First-principles data

r2SCAN gives La2Pt2InGe2Sb (Immm) a formation enthalpy of -1.01 eV/atom.
a fit to the RPA's screening (on r²SCAN's bands) gives RbKI2 (Fm-3m) a screening parameter of 1.18 Å⁻¹.